Simulation summary

| Formula | System | Theory | Largest local magnetic moment (spin contribution) [Bohr magnetons] |
|---|---|---|---|
| elemental silver | thin (111)-oriented layer, ≈7 Å thick, Ag → Co substitution at the outermost Ag sites | PBEsol | 2.050 |